First-principles data

## ordered Ga$_{0.875}$Al$_{0.125}$As (space group No. 216), Pt dopant on an Al site, ordered alloy
HSE06 results
remark: a charge may not be stable
lowest stable charge state: -2 e

## LiNbO3-type lithium tantalate, Mn dopant on a Ta site
HSE06 results
remark: a charge may not be stable; a further charge may be stable; this method missed its lab check
lowest stable charge state: -3 e

## ordered Mg$_{0.75}$Cd$_{0.25}$Te (space group No. 215), As at an interstitial site, ordered alloy
r²SCAN+rVV10 with HSE06 band edges results
remark: a lower state may be missing
lowest stable charge state: -1 e

## ordered Hf$_{0.5}$Zr$_{0.5}$O$_{2}$ (space group No. 4), Ta dopant on a Zr site, ordered alloy
DD-RSH-CAM results
remark: this method missed its lab check
lowest stable charge state: -3 e

## ZrSiO4 (space group I41/amd), Re on Zr's site
r²SCAN with HSE06 band edges results
remark: a charge may not be stable; the carriers may be the host's own
lowest stable charge state: -3 e

## ordered AlSb$_{0.5}$As$_{0.5}$ (space group No. 115), Ca dopant on an Al site, ordered alloy
HSE06 results
remark: a lower state may be missing; a further charge may be stable; not checked against measurements
lowest stable charge state: -1 e

## ordered Ga$_{0.5}$Al$_{0.5}$Sb (space group No. 115), Rh dopant on a Ga site, ordered alloy
DD-RSH-CAM results
remark: a charge may not be stable
lowest stable charge state: -2 e

## rhombohedral LN (space group No. 161), K dopant on a Li site
DD-RSH-CAM results
remark: a further charge may be stable
lowest stable charge state: 0.00 e